RhCuRu4Ti6 (I4/mmm, No. 139)
functional: vdW-DF-C09
remark: doubtful: it includes the strain energy of another functional's geometry
energy of mixing from Ti3Ru2Cu and Ti3Ru2Rh in the P4/mmm structure: -4.294 meV/atom